Simulation summary

4H-SiC with a nitrided SiO₂ dielectric on its polar faces, O atom (bonded to 3 Si at 1.75 to 1.83 Å; 4.5 Å from the defect's centre; 3.3 Å into the amorphous SiO2 from the interface at the Si face (0001) of 4H-SiC) at an O vacancy (charge +2; 5.4 Å into the amorphous SiO2 from the interface at the Si face (0001) of 4H-SiC) in a stack / PBEsol ΔSCF on HSE06 geometries (remark: atoms' shifts narrowly missed their lab check; one small model of the interface; atoms move off their sites) / core-level O 1s binding-energy shift (relative to the mean line inside the amorphous SiO2 without the defect): 2.56 eV / initial-state part of the O 1s shift (relative to the mean line inside the amorphous SiO2 without the defect): 3.28 eV / final-state (screening) part of the O 1s shift (relative to the mean line inside the amorphous SiO2 without the defect): -0.72 eV
amorphous InGaZnO₄, O atom (neighbours Ga at 1.93 Å (which has 4 O), Zn at 2.01 Å (5 O), Zn at 2.06 Å (4 O), In at 2.23 Å (6 O); 3.59 Å from the defect) at an O vacancy (charge +2; the missing O was bonded to 1 In and 3 Zn; nearest metals Zn at 2.0 Å, In at 2.2 Å, Zn at 2.4 Å, Zn at 2.7 Å and Zn at 3.3 Å) / r2SCAN ΔSCF (remark: not checked against measurements; a learned potential made the glass; includes a lasting rearrangement of the glass; without the cell's charged background, about 0.2 eV higher per unit of positive charge) / core-level O 1s binding-energy shift (relative to its element's mean in the defect-free film): 0.35 eV